{"formula": "YFe4As2", "sg": "P42/mnm", "case": "P substituting for As, 1 in 8", "xc": "PET-OMat-S (machine-learned potential)", "ΔE_sub [eV]": -0.9}
{"formula": "(110) Ta6Ru5Rh surface", "sg": "C2/m", "case": "film 8.1 angstroms in thickness", "xc": "r²SCAN", "average distance from each atom to its closest neighbor [Å]": 2.601, "height difference between the highest and lowest nuclei in the film [Å]": 7.217, "shortest interatomic distance d_min [Å]": 2.542}
{"formula": "Hf2ZrS2Se4", "case": "neutral S-on-Se antisite defect (S_Se) (next to 2 Hf and 1 Zr) in a sheet, 27-site supercell, all Δμ = 0 relative to the elemental phases", "xc": "HSE06", "remark": "doubtful: it includes the strain energy of another functional's geometry", "defect formation enthalpy ΔH_f [eV]": -0.3}
{"formula": "La2YScO6", "sg": "P-6m2", "xc": "r²SCAN", "average volume per atom [Å3/atom]": 20}
{"formula": "(010) Sr2UCu2S5 surface", "sg": "C2/m", "case": "film 3.9 angstroms in thickness", "xc": "HSE06", "remark": "doubtful: it includes the strain energy of another functional's geometry", "γ_surf [J/m²]": 0.6}
{"formula": "Cu6InGa", "sg": "P-6m2", "case": "neutral In-on-Cu antisite (site 2 of 2), 24-atom cell", "xc": "r²SCAN", "mean radial displacement of the defect's first coordination shell (positive outward) [Å]": 0.082, "max. displacement of host atoms [Å]": 0.166}
{"formula": "K2TeBr4", "sg": "I4/mmm", "xc": "AM05", "theoretical electronic band gap [eV]": 1.7}
{"formula": "(11-20) V2AlN surface", "sg": "R-3m", "case": "film 8.6 angstroms in thickness", "xc": "PBEsol", "vacuum work function [eV]": 3.9}
{"formula": "CoGa2Al6", "sg": "Immm", "case": "(010) surface, 11.9 Å film", "xc": "HSE06", "remark": "doubtful: it includes the strain energy of another functional's geometry", "γ_surf [J/m²]": 1.3}
{"formula": "YTa2N4", "sg": "Cmcm", "xc": "LDA", "density of states N(E) averaged over approximately E_F ± 0.4 eV [states/eV per atom]": 0.168}
{"formula": "Bi2Si3O9", "sg": "P6_3/m", "case": "Cr on the Bi site (Cr_Bi), 1 out of 4", "xc": "optPBE-vdW", "total spin magnetic moment of the cell [μB]": 3, "maximum local spin moment [μB]": 2.758}
{"formula": "Y3ScIn2N6", "sg": "Pmmm", "xc": "PBEsol", "average electron effective mass [m_0]": 0.17}